Simulation summary

HSE06 predicts that a N-for-P substitution paired with a Si-for-Ga substitution in gallium monophosphide (charge 0, spin 1/2, about Cs symmetry, nucleus: Ga with 1 N at 2.12 Å and 3 P at 2.39 to 2.41 Å, 3.29 Å from the atom with the most spin) (remark: probably depends on the cell's size; rough, as it's sensitive to the k-mesh; the isotropic part lacks core polarization) has a smallest-magnitude principal value of the ⁶⁹Ga hyperfine tensor of 210 MHz, an intermediate-magnitude principal value of the ⁶⁹Ga hyperfine tensor of 211 MHz and a largest-magnitude principal value of the ⁶⁹Ga hyperfine tensor of 236 MHz.

HSE06 gives Sb on Ga's site in β-Ga2O3 (C2/m) (charge +1, spin 1/2, on the Ga site with 6 O at a mean 2.00 Å, about Cs symmetry, nucleus: Ga with 4 O at 1.82 to 1.86 Å, 3.37 Å from the atom with the most spin, mean of 2 alike) (remark: this charge is never the stable one; the isotropic part lacks core polarization) a smallest-magnitude principal value of the ⁶⁹Ga hyperfine tensor of 35.2 MHz, an intermediate-magnitude principal value of the ⁶⁹Ga hyperfine tensor of 35.6 MHz and a largest-magnitude principal value of the ⁶⁹Ga hyperfine tensor of 41.1 MHz.

HSE06 predicts that Ca on Ga's site next to P on N's site in wurtzite GaN (P63mc) (charge 0, spin 1/2, about C3v symmetry, nucleus: Ga with 3 N at 1.91 to 1.95 Å and 1 P at 2.23 Å, 2.23 Å from the atom with the most spin, mean of 3 alike) (remark: the isotropic part lacks core polarization) has a smallest-magnitude principal value of the ⁶⁹Ga hyperfine tensor of -51.4 MHz, an intermediate-magnitude principal value of the ⁶⁹Ga hyperfine tensor of -55.6 MHz and a largest-magnitude principal value of the ⁶⁹Ga hyperfine tensor of -56.2 MHz.

HSE06 predicts that an As-on-Ga antisite paired with a Ga monovacancy in gallium monoarsenide (charge 0, spin 1/2, about C1 symmetry, nucleus: Ga with 4 As at 2.43 to 2.52 Å, 2.43 Å from the atom with the most spin) (remark: probably depends on the cell's size; the isotropic part lacks core polarization) has a smallest-magnitude principal value of the ⁶⁹Ga hyperfine tensor of -38.9 MHz, an intermediate-magnitude principal value of the ⁶⁹Ga hyperfine tensor of -53.1 MHz and a largest-magnitude principal value of the ⁶⁹Ga hyperfine tensor of -56.4 MHz.